Calculated properties

At the DFT (PBEsol) level, NiTiO3 [R32] (remark: not the ground state; doubtful) shows a hole mass (harmonic mean over directions) of 3.938 m_e.
At the SCAN level, ScNi [Pm-3m] shows a density of states within about 0.2 eV of the Fermi level of 0.646 states/eV per atom and a mean Fermi velocity of 6.119 10⁵ m/s.